Sr₂TiSnO₆ in P4/mmm | DFT-PBE (remark: doubtful) | directional harmonic mean hole mass ⟨1/m_h*⟩⁻¹: 1.111 m_e
FePd in Pm-3m | DFT-PBEsol (remark: not the ground state) | average volume per atom: 13.5 A^3/atom
TaMoN₂Cl₂ in P-6m2 | r2SCAN+rVV10 | density of electronic states g(E) within roughly 0.2 eV on either side of the Fermi level: 0.459 states/eV per atom
Ga₂Al₃BN₆ in P3m1 | DFT-PBE | electron band mass: 0.31 m_e
Sc₃In₂BN₆ in P3m1 | DFT-PBEsol | electron band mass: 0.35 m_e
AgAlSSe in Cc | PW91 | directional harmonic mean hole mass ⟨1/m_h*⟩⁻¹: 0.489 m_e
AgSbBr₄ in P2/m, under 1 GPa pressure | PBEsol+D3(BJ) | average volume per atom: 27.7 A^3/atom
HfNi₂Si₂ in I4/mmm, ε_[001] = -2%, uniaxial | DFT-r2SCAN | density of electronic states g(E) within roughly 0.2 eV on either side of the Fermi level: 0.452 states/eV per atom
Ni4Pt2Si3 in Amm2, +1% uniaxial strain along [010], other dimensions held | DFT-PBEsol | density of electronic states g(E) within roughly 0.2 eV on either side of the Fermi level: 0.251 states/eV per atom
Fe₉Pt₂Pd in P4/mmm | BLYP | density of electronic states g(E) within roughly 0.4 eV on either side of the Fermi level: 1.059 states/eV per atom | spin polarisation in the vicinity of the Fermi level: -62.90 % | largest local magnetic moment (spin contribution): 2.776 Bohr magnetons
Ga₃Al₃As₂PSb₃ in P31c | PET-OMat-S+D3(BJ) (machine-learned potential) | ΔE_f: -0.20 eV atom⁻¹
TaNb₇C₈ in Fmm2 | revTPSS | average volume per atom: 11.5 A^3/atom
PbGe9 in R3m | DFT-PBE | average volume per atom: 26.0 A^3/atom
TiPtSi₄ in Amm2, lattice fixed to that of TiNiSi₄ | DFT-r2SCAN | average nearest-neighbour interatomic distance: 2.493 angstrom | ⟨d_NN⟩ (Pt site, 10-fold coordination): 2.627 angstrom
RbAuSe in Cmcm, under biaxial strain of +4.5% in the (001) plane | DFT (LDA) | energy difference ΔE with respect to the unstrained lattice: 14.12 meV per atom | mean in-plane stress (negative in compression): 1.547 GPa
LiOH in P4/nmm, +1% biaxial strain in the (001) plane | r2SCAN+D3(BJ) | lattice parameter a: 3.510 angstrom | lattice parameter c: 4.032 angstrom | mass density: 1.601 g/cc | average nearest-neighbour interatomic distance: 1.289 angstrom | distance from lithium to the closest atom in its first coordination shell: 1.941 angstrom | longest Li–X distance (X = first-shell neighbor): 1.941 angstrom [observed: unstrained LiOH (P4/nmm): density 1.46 g/cm³; unstrained LiOH (red PbO type, P4/nmm): a = 3.546, c = 4.334 Å]